Computed values

| Formula | Case | Method | Remark | Binding energy (positive if bound) relative to interstitial H 5.6 Å into the amorphous HfO2 (Fermi level at the VBM of monolayer WS2) [eV] | Binding energy (positive if bound) relative to interstitial H 5.6 Å into the amorphous HfO2 (Fermi level at mid-gap of monolayer WS2) [eV] | Binding energy (positive if bound) relative to interstitial H 5.6 Å into the amorphous HfO2 (Fermi level at the CBM of monolayer WS2) [eV] |
|---|---|---|---|---|---|---|
| O dangling bond (backed by one Hf) with added H near the interface of amorphous HfO2 on monolayer WS2 | 2.0 Å deep in a-HfO2, measured from interface 1 | r²SCAN+rVV10 | one site in one model; a lower structure may be missing; not checked against measurements | 0.90 | 1.11 | 1.11 |